Computed values

| Compound | Space group | System | Method | Result |
|---|---|---|---|---|
| TaNbV2N4 | Pmm2 | ε_biax = +2% in the (001) plane | PBE+SOC | density of states within about 0.2 eV of the Fermi level 0.107 states/eV per atom |
| Y2TaPO8 | Cm | on the lattice of Ce2TaPO8 | DFT (PBE) | mean distance to the nearest neighbour 1.892 Å; mean distance from the Y site to its first shell of neighbours 2.428 Å |
| ScIn3N4 | Pm-3m | ε_biax = -1.5% in the (001) plane | MACE-MPA-0+D3(BJ) (machine-learned potential) | lowest optical phonon at the zone centre (negative if imaginary) 107.1 cm⁻¹ |
| La3CrSnO8 | Cmcm | - | PBE+U | lattice constant a 5.855 Å; lattice constant b 18.00 Å; lattice constant c 7.928 Å |